α-NbO2 in I4_1/a, interstitial chlorine | HSE (remark: the guest may have taken a host atom's site; this charge state isn't settled) | Cl–Nb nearest-neighbour bond length for charge +7: 2.42 Å
O-site F dopant in amorphous InGaZnO (In/Ga/Zn = 10/1/1) | HSE06 (relaxed in HSE06) (remark: a learned potential made the glass; not checked against measurements; a lower hop is often missed; one hop doesn't show how mobile it is; the sites that gave a value needn't be typical) | σ over sites of the minimum single-hop migration barrier, F at q = +1: 0.46 eV
the reaction Pt(MeCp)(CH3)3(g) + CH3CH(CH3)OH(g) → Pt(s) + cyclo[C(CH2)CHCHCHCH](g) + CH3C(CH3)O(g) + 3 CH4(g) | optB88-vdW//rev-vdW-DF2 (remark: this method missed its lab check, putting depositions too far uphill) | ZPE-uncorrected reaction energy (electronic energies only): -1.28 eV | reaction free energy ΔG(T = 200 °C, p_i = 1 bar for each gas): -3.44 eV | reaction free energy ΔG(T = 300 °C, p_i = 1 bar for each gas): -3.84 eV | reaction free energy ΔG(T = 400 °C, p_i = 1 bar for each gas): -4.23 eV
In-Ga-Zn oxide (amorphous, 2:1:3 metal atomic ratio), O atom (bonded to 2 In and 2 Zn at 1.97 to 2.19 Å), quenched structure 6, no defects | LAK on r²SCAN geometries (remark: such values missed their lab check; a learned potential made the glass) | ¹⁷O quadrupolar coupling constant C_Q: 3.51 MHz